Relaxed structures from a DFT study of these cases:
- the reaction Al(SCH3)* + F* + CH3SH(g) → Al(SCH3)2* + HF(g) at a top Al atom (originally bonded to 6 F) on α-AlF3(01-12) at its sixfold site
- the reaction Al(SCH3)2* + F* → Al vacancy + AlF(SCH3)2(g) at a top Al atom (originally bonded to 6 F) on α-AlF3(01-12) at its sixfold site
- the reaction Al* + 3 F* → Al vacancy + AlF3(g) at a top Al atom (originally bonded to 6 F) on α-AlF3(01-12) at its sixfold site
- the reaction Al* + 3 F* + 2 CH3SH(g) → Al vacancy + AlF(SCH3)2(g) + 2 HF(g) at a top Al atom (originally bonded to 6 F) on α-AlF3(01-12) at its sixfold site
- the vacancy left by removing a top Al atom (originally bonded to 6 F) and 3 F on α-AlF3(01-12) at its sixfold site
- the etch reaction AlF3(s) + 2 CH3SH(g) → AlF(SCH3)2(g) + 2 HF(g) of bulk AlF3 (R-3c)
- a top Al atom (originally bonded to 6 F) carrying 1 SCH3 (the surface has 1 F fewer) on α-AlF3(01-12) at its sixfold site
- a top Al atom (originally bonded to 6 F) carrying 2 SCH3 (the surface has 2 F fewer) on α-AlF3(01-12) at its sixfold site

They can include metastable forms and reference structures, such as a clean host or a free molecule. Learned potentials proposed many of the starting structures, and made any amorphous part.

A slab (Al48C2F142H6S2), relaxed in r2SCAN+rVV10 with the first 56 atoms held:
200
Lattice="13.872 0 0 0.5614 13.8607 0 0 0 30" pbc="T T F"
F 6.68 0.451 6
F 13.616 0.451 6.001
F 3.353 3.916 6
F 10.285 3.914 6.001
F 6.958 7.379 6.001
F 13.898 7.383 6
F 3.633 10.847 6
F 10.57 10.849 6
F 1.965 0.369 7.363
F 8.901 0.369 7.363
F 3.991 1.794 7.396
F 10.927 1.794 7.397
F 5.574 3.834 7.363
F 12.509 3.834 7.362
F 0.663 5.26 7.395
F 7.6 5.259 7.396
F 2.246 7.3 7.363
F 9.181 7.299 7.362
F 4.272 8.725 7.396
F 11.207 8.725 7.395
F 5.854 10.765 7.363
F 12.791 10.765 7.363
F 0.944 12.19 7.396
F 7.88 12.19 7.396
Al 0.153 0.141 7.579
Al 7.089 0.141 7.579
Al 3.762 3.606 7.579
Al 10.697 3.606 7.58
Al 0.434 7.072 7.579
Al 7.37 7.071 7.579
Al 4.042 10.536 7.579
Al 10.978 10.537 7.579
Al 3.605 0.18 7.966
Al 10.541 0.18 7.967
Al 0.277 3.646 7.966
Al 7.214 3.645 7.967
Al 3.886 7.111 7.966
Al 10.822 7.111 7.965
Al 0.559 10.576 7.966
Al 7.494 10.576 7.966
F 6.93 1.913 8.076
F 13.866 1.913 8.076
F 2.002 3.298 8.083
F 8.938 3.297 8.086
F 3.603 5.378 8.076
F 10.539 5.378 8.075
F 5.611 6.763 8.085
F 12.546 6.763 8.082
F 7.211 8.843 8.075
F 14.147 8.843 8.077
F 2.283 10.227 8.084
F 9.219 10.228 8.083
F 3.883 12.308 8.076
F 10.819 12.308 8.077
F 5.891 13.693 8.084
F 12.827 13.693 8.084
F 4.139 3.342 9.422
F 11.079 3.336 9.422
F 0.812 6.804 9.418
F 7.749 6.802 9.415
F 4.417 10.273 9.426
F 11.369 10.261 9.409
F 1.09 13.749 9.448
F 8.011 13.756 9.449
F 3.301 0.595 9.625
F 10.261 0.605 9.62
F 6.896 4.056 9.615
F 13.825 4.061 9.613
F 3.566 7.539 9.614
F 10.502 7.528 9.612
F 7.171 10.996 9.608
F 14.121 11.002 9.616
F 9.353 10.984 10.842
F 5.457 0.602 10.914
F 12.41 0.606 10.911
F 0.664 2.015 10.938
F 7.604 2.01 10.945
F 2.122 4.068 10.852
F 9.064 4.06 10.862
F 4.267 5.488 10.884
F 11.203 5.474 10.886
F 5.731 7.538 10.867
F 12.667 7.526 10.87
F 0.949 8.948 10.872
F 7.889 8.942 10.859
F 2.41 10.993 10.895
F 4.562 12.416 10.897
F 11.523 12.405 10.889
Al 3.873 3.745 11.137
Al 10.809 3.732 11.137
Al 0.55 7.214 11.13
Al 7.483 7.21 11.128
Al 4.168 10.678 11.143
Al 11.1 10.664 11.114
Al 0.279 0.272 11.186
Al 7.209 0.268 11.209
Al 7.346 3.748 11.347
Al 0.411 3.756 11.339
Al 4.02 7.218 11.348
Al 10.952 7.202 11.343
Al 7.639 10.669 11.332
Al 3.753 0.285 11.377
Al 10.695 0.273 11.364
Al 0.695 10.674 11.352
F 10.436 2.037 11.623
F 3.485 2.05 11.619
F 5.588 3.434 11.612
F 12.529 3.431 11.615
F 7.089 5.52 11.59
F 14.029 5.521 11.598
F 2.265 6.893 11.613
F 9.199 6.885 11.61
F 3.77 8.98 11.618
F 10.708 8.964 11.598
F 5.884 10.336 11.608
F 12.813 10.337 11.605
F 7.383 12.411 11.609
F 14.318 12.43 11.625
F 2.559 13.817 11.64
F 9.513 13.77 11.575
F 10.785 11.112 12.839
F 6.883 0.642 12.944
F 3.536 4.213 12.869
F 10.49 4.183 12.884
F 7.173 7.689 12.861
F 14.106 7.684 12.866
F 3.866 11.153 12.877
F 13.85 0.691 12.964
F 7.763 3.554 13.05
F 8.058 10.379 13.043
F 4.122 0.03 13.111
F 11.178 0.043 13.095
F 0.819 3.541 13.051
F 11.337 6.908 13.062
F 4.414 6.953 13.069
F 1.043 10.382 13.079
F 9.074 0.847 13.92
F 5.697 4.184 14.322
F 11.506 9.055 14.315
F 12.628 4.1 14.379
F 0.936 5.641 14.417
F 7.864 5.653 14.411
F 2.397 7.594 14.398
F 9.332 7.584 14.418
F 4.576 9.093 14.415
F 6.04 11.053 14.362
F 1.154 12.512 14.372
F 8.249 12.521 14.372
F 4.263 2.175 14.465
Al 3.974 3.911 14.516
Al 10.879 3.924 14.541
Al 0.655 7.373 14.511
Al 7.581 7.379 14.512
Al 4.297 10.83 14.518
Al 11.18 10.772 14.478
F 12.912 11.04 14.538
Al 0.417 0.409 14.638
F 2.156 0.573 14.566
Al 7.447 0.43 14.672
F 11.117 2.175 14.661
Al 10.555 0.405 14.856
Al 0.549 3.908 14.868
Al 7.437 3.913 14.871
Al 11.101 7.349 14.89
Al 4.162 7.352 14.908
Al 0.855 10.787 14.924
Al 7.792 10.817 14.859
Al 3.971 0.4 14.972
F 0.306 2.134 15.026
F 7.118 2.158 14.984
F 10.923 12.443 14.958
F 5.751 0.083 15.137
F 2.347 3.616 15.109
F 9.245 3.646 15.123
F 3.846 5.558 15.133
F 5.959 7.049 15.103
F 12.899 7.033 15.084
F 0.523 8.997 15.142
F 7.453 9.019 15.109
F 9.584 10.413 15.101
F 2.657 10.496 15.055
F 10.797 5.56 15.166
F 4.199 12.446 15.186
S 12.552 0.026 16.118
F 0.191 4.272 16.46
F 7.092 4.31 16.453
F 3.851 7.779 16.485
F 10.837 7.835 16.46
F 0.662 11.149 16.535
F 7.493 11.206 16.456
S 8.967 0.617 16.599
F 3.703 0.819 16.562
H 12.644 2.379 16.835
H 9.254 12.148 17.243
C 12.555 1.409 17.311
C 9.739 13.019 17.673
H 10.802 12.841 17.822
H 11.629 1.338 17.875
H 13.401 1.261 17.976
H 9.272 13.251 18.627

A slab (Al48C2F142H6S2), relaxed in r2SCAN+rVV10 with the first 56 atoms held:
200
Lattice="13.872 0 0 0.5614 13.8607 0 0 0 30" pbc="T T F"
F 6.68 0.451 6
F 13.616 0.451 6.001
F 3.353 3.916 6
F 10.285 3.914 6.001
F 6.958 7.379 6.001
F 13.898 7.383 6
F 3.633 10.847 6
F 10.57 10.849 6
F 1.965 0.369 7.363
F 8.901 0.369 7.363
F 3.991 1.794 7.396
F 10.927 1.794 7.397
F 5.574 3.834 7.363
F 12.509 3.834 7.362
F 0.663 5.26 7.395
F 7.6 5.259 7.396
F 2.246 7.3 7.363
F 9.181 7.299 7.362
F 4.272 8.725 7.396
F 11.207 8.725 7.395
F 5.854 10.765 7.363
F 12.791 10.765 7.363
F 0.944 12.19 7.396
F 7.88 12.19 7.396
Al 0.153 0.141 7.579
Al 7.089 0.141 7.579
Al 3.762 3.606 7.579
Al 10.697 3.606 7.58
Al 0.434 7.072 7.579
Al 7.37 7.071 7.579
Al 4.042 10.536 7.579
Al 10.978 10.537 7.579
Al 3.605 0.18 7.966
Al 10.541 0.18 7.967
Al 0.277 3.646 7.966
Al 7.214 3.645 7.967
Al 3.886 7.111 7.966
Al 10.822 7.111 7.965
Al 0.559 10.576 7.966
Al 7.494 10.576 7.966
F 6.93 1.913 8.076
F 13.866 1.913 8.076
F 2.002 3.298 8.083
F 8.938 3.297 8.086
F 3.603 5.378 8.076
F 10.539 5.378 8.075
F 5.611 6.763 8.085
F 12.546 6.763 8.082
F 7.211 8.843 8.075
F 14.147 8.843 8.077
F 2.283 10.227 8.084
F 9.219 10.228 8.083
F 3.883 12.308 8.076
F 10.819 12.308 8.077
F 5.891 13.693 8.084
F 12.827 13.693 8.084
F 4.138 3.336 9.415
F 11.059 3.36 9.449
F 0.811 6.806 9.425
F 7.749 6.808 9.422
F 4.421 10.266 9.417
F 11.343 10.274 9.449
F 1.089 13.727 9.422
F 8.03 13.729 9.416
F 3.292 0.607 9.613
F 10.237 0.573 9.62
F 6.906 4.086 9.607
F 13.846 4.07 9.614
F 3.573 7.539 9.614
F 10.521 7.53 9.624
F 7.195 11.011 9.612
F 14.117 10.997 9.617
F 5.461 0.606 10.87
F 12.392 0.581 10.918
F 0.682 2.005 10.866
F 7.601 2.018 10.854
F 2.133 4.062 10.87
F 9.066 4.075 10.932
F 4.275 5.484 10.874
F 11.22 5.482 10.907
F 5.738 7.537 10.878
F 12.676 7.528 10.897
F 0.956 8.943 10.888
F 7.886 8.952 10.87
F 2.413 10.992 10.874
F 9.357 11 10.941
F 4.562 12.411 10.867
F 11.495 12.394 10.909
Al 0.281 0.273 11.134
Al 7.211 0.282 11.127
Al 3.877 3.741 11.129
Al 0.554 7.199 11.144
Al 7.492 7.211 11.138
Al 4.163 10.672 11.129
Al 10.823 3.742 11.207
Al 11.107 10.665 11.189
Al 3.751 0.28 11.342
Al 7.345 3.751 11.329
Al 4.026 7.211 11.347
Al 0.701 10.671 11.347
Al 7.628 10.681 11.34
Al 10.673 0.263 11.365
Al 0.42 3.735 11.352
Al 10.963 7.201 11.373
F 3.492 2.04 11.614
F 10.4 2.021 11.58
F 5.588 3.418 11.579
F 12.554 3.392 11.6
F 7.089 5.516 11.606
F 14.045 5.501 11.619
F 2.274 6.885 11.613
F 9.205 6.892 11.618
F 3.773 8.976 11.614
F 10.715 8.969 11.646
F 5.875 10.349 11.593
F 12.83 10.34 11.626
F 7.368 12.446 11.606
F 14.332 12.434 11.619
F 2.564 13.804 11.607
F 9.477 13.805 11.609
F 13.879 0.742 12.869
F 6.928 0.751 12.869
F 3.587 4.207 12.869
F 10.601 4.214 12.937
F 7.195 7.685 12.875
F 14.125 7.667 12.881
F 3.867 11.142 12.866
F 7.652 3.445 13.038
F 10.865 11.121 12.972
F 0.845 3.454 13.061
F 4.423 6.94 13.066
F 11.338 6.946 13.103
F 1.094 10.412 13.074
F 7.979 10.405 13.052
F 11.562 13.742 13.097
F 4.731 13.856 13.055
F 11.333 2.1 13.901
F 2.177 0.638 14.382
F 4.31 2.139 14.395
F 12.736 4.084 14.43
F 0.999 5.6 14.384
F 7.848 5.606 14.36
F 2.414 7.585 14.411
F 4.588 9.075 14.408
F 6.022 11.064 14.416
F 8.24 12.558 14.382
Al 0.446 0.429 14.504
Al 7.341 0.426 14.512
F 9.088 0.768 14.494
Al 3.989 3.878 14.516
F 5.721 4.125 14.459
Al 0.673 7.326 14.522
Al 7.59 7.341 14.523
F 9.335 7.536 14.508
F 11.549 9.022 14.524
Al 4.287 10.809 14.509
F 12.972 11.052 14.489
F 1.258 12.543 14.457
Al 11.221 10.742 14.646
Al 10.992 3.743 14.665
Al 10.915 0.625 14.841
Al 3.93 0.39 14.89
F 9.235 3.507 14.889
Al 0.588 3.869 14.915
Al 7.488 3.865 14.852
Al 4.171 7.326 14.905
Al 0.873 10.77 14.902
Al 7.778 10.782 14.877
F 12.676 0.13 15.048
Al 11.118 7.241 14.959
F 9.523 10.339 14.97
F 5.719 0.046 15.077
F 7.132 2.058 15.133
F 2.387 3.526 15.095
F 3.84 5.529 15.117
F 5.964 7 15.102
F 12.937 6.962 15.113
F 0.532 8.978 15.124
F 7.414 8.988 15.118
F 2.667 10.458 15.069
F 4.142 12.453 15.12
F 0.318 2.054 15.151
F 10.81 5.46 15.166
S 10.869 12.566 16.081
F 3.641 0.806 16.475
F 0.372 4.315 16.503
F 7.312 4.256 16.469
F 3.883 7.748 16.488
F 0.686 11.143 16.521
F 7.54 11.232 16.462
S 11.22 2.249 16.577
F 10.861 7.658 16.553
H 8.935 2.845 17.22
H 13.019 12.142 17.165
C 12.058 12.545 17.468
C 9.775 2.337 17.684
H 12.164 13.573 17.809
H 9.494 1.324 17.969
H 11.617 11.937 18.253
H 10.081 2.884 18.573

A slab (Al48C2F142H6S2), relaxed in r2SCAN+rVV10 with the first 56 atoms held:
200
Lattice="13.872 0 0 0.5614 13.8607 0 0 0 30" pbc="T T F"
F 6.68 0.451 6
F 13.616 0.451 6.001
F 3.353 3.916 6
F 10.285 3.914 6.001
F 6.958 7.379 6.001
F 13.898 7.383 6
F 3.633 10.847 6
F 10.57 10.849 6
F 1.965 0.369 7.363
F 8.901 0.369 7.363
F 3.991 1.794 7.396
F 10.927 1.794 7.397
F 5.574 3.834 7.363
F 12.509 3.834 7.362
F 0.663 5.26 7.395
F 7.6 5.259 7.396
F 2.246 7.3 7.363
F 9.181 7.299 7.362
F 4.272 8.725 7.396
F 11.207 8.725 7.395
F 5.854 10.765 7.363
F 12.791 10.765 7.363
F 0.944 12.19 7.396
F 7.88 12.19 7.396
Al 0.153 0.141 7.579
Al 7.089 0.141 7.579
Al 3.762 3.606 7.579
Al 10.697 3.606 7.58
Al 0.434 7.072 7.579
Al 7.37 7.071 7.579
Al 4.042 10.536 7.579
Al 10.978 10.537 7.579
Al 3.605 0.18 7.966
Al 10.541 0.18 7.967
Al 0.277 3.646 7.966
Al 7.214 3.645 7.967
Al 3.886 7.111 7.966
Al 10.822 7.111 7.965
Al 0.559 10.576 7.966
Al 7.494 10.576 7.966
F 6.93 1.913 8.076
F 13.866 1.913 8.076
F 2.002 3.298 8.083
F 8.938 3.297 8.086
F 3.603 5.378 8.076
F 10.539 5.378 8.075
F 5.611 6.763 8.085
F 12.546 6.763 8.082
F 7.211 8.843 8.075
F 14.147 8.843 8.077
F 2.283 10.227 8.084
F 9.219 10.228 8.083
F 3.883 12.308 8.076
F 10.819 12.308 8.077
F 5.891 13.693 8.084
F 12.827 13.693 8.084
F 4.137 3.335 9.415
F 11.058 3.361 9.45
F 0.811 6.805 9.425
F 7.749 6.807 9.421
F 4.42 10.267 9.417
F 11.345 10.273 9.446
F 1.091 13.727 9.421
F 8.03 13.73 9.418
F 3.29 0.607 9.613
F 10.238 0.571 9.622
F 6.911 4.083 9.609
F 13.846 4.073 9.613
F 3.572 7.539 9.614
F 10.522 7.53 9.623
F 7.191 11.01 9.611
F 14.116 10.999 9.616
F 5.46 0.606 10.872
F 12.393 0.582 10.911
F 0.684 2.007 10.867
F 7.603 2.016 10.857
F 2.133 4.065 10.87
F 9.069 4.074 10.943
F 4.274 5.485 10.874
F 11.223 5.482 10.902
F 5.738 7.537 10.878
F 12.677 7.528 10.896
F 0.955 8.944 10.886
F 7.884 8.951 10.868
F 2.411 10.994 10.873
F 9.354 10.996 10.932
F 4.558 12.412 10.869
F 11.495 12.394 10.908
Al 0.279 0.274 11.132
Al 7.212 0.281 11.132
Al 3.878 3.742 11.129
Al 0.554 7.201 11.142
Al 7.492 7.209 11.138
Al 4.161 10.672 11.13
Al 10.827 3.743 11.208
Al 11.105 10.664 11.182
Al 3.751 0.281 11.342
Al 0.422 3.738 11.346
Al 7.346 3.748 11.334
Al 4.026 7.212 11.347
Al 0.699 10.673 11.346
Al 7.626 10.68 11.337
Al 10.676 0.262 11.371
Al 10.964 7.199 11.372
F 3.49 2.041 11.614
F 10.406 2.022 11.583
F 5.587 3.417 11.576
F 12.56 3.39 11.599
F 7.088 5.515 11.604
F 14.046 5.502 11.62
F 2.274 6.886 11.613
F 9.206 6.891 11.618
F 3.771 8.976 11.614
F 10.716 8.968 11.644
F 5.872 10.35 11.592
F 12.828 10.34 11.624
F 7.37 12.444 11.605
F 14.331 12.436 11.62
F 2.56 13.809 11.611
F 9.481 13.804 11.616
F 6.925 0.744 12.875
F 13.858 0.751 12.869
F 3.59 4.207 12.869
F 10.627 4.222 12.938
F 7.197 7.681 12.874
F 14.125 7.671 12.881
F 3.863 11.142 12.868
F 7.639 3.439 13.04
F 7.97 10.401 13.048
F 10.852 11.121 12.958
F 0.846 3.458 13.06
F 4.421 6.942 13.066
F 11.342 6.942 13.102
F 1.099 10.411 13.071
F 11.584 13.744 13.104
F 4.732 13.856 13.055
F 11.308 2.103 13.912
F 7.855 5.598 14.345
F 2.173 0.636 14.366
F 4.309 2.139 14.391
F 1 5.605 14.383
F 2.414 7.587 14.417
F 4.575 9.077 14.409
F 6.016 11.057 14.427
F 8.226 12.55 14.384
F 1.236 12.553 14.44
Al 0.443 0.437 14.495
Al 7.34 0.422 14.521
F 9.088 0.754 14.48
Al 4.001 3.88 14.514
F 5.726 4.122 14.47
F 12.743 4.072 14.459
Al 0.674 7.335 14.522
Al 7.593 7.328 14.522
F 9.339 7.529 14.511
F 11.557 9.013 14.51
Al 4.279 10.811 14.512
F 12.967 11.046 14.452
Al 11.216 10.729 14.624
Al 10.998 3.745 14.671
Al 3.927 0.392 14.887
Al 10.912 0.63 14.86
F 9.242 3.491 14.854
Al 0.607 3.875 14.898
Al 7.499 3.858 14.869
Al 4.175 7.327 14.906
F 9.52 10.31 14.949
Al 0.858 10.78 14.895
Al 7.777 10.77 14.875
Al 11.119 7.24 14.96
F 5.714 0.051 15.087
F 12.68 0.169 15.1
F 0.338 2.064 15.15
F 7.138 2.054 15.144
F 2.395 3.531 15.093
F 3.839 5.531 15.117
F 5.965 6.992 15.098
F 12.944 6.961 15.118
F 0.532 8.985 15.128
F 7.411 8.976 15.115
F 2.654 10.474 15.078
F 4.138 12.457 15.121
F 10.819 5.46 15.17
S 10.85 12.54 16.041
F 3.608 0.815 16.466
F 0.391 4.313 16.498
F 7.315 4.282 16.468
F 3.894 7.749 16.491
F 10.878 7.679 16.55
F 0.64 11.181 16.505
F 7.552 11.206 16.465
S 10.879 2.263 16.627
H 12.986 12.349 17.216
H 12.933 1.178 17.387
H 13.012 2.947 17.538
C 11.942 12.434 17.497
C 12.379 2.073 17.656
H 11.635 11.559 18.065
H 11.747 13.329 18.083
H 12.043 1.993 18.687
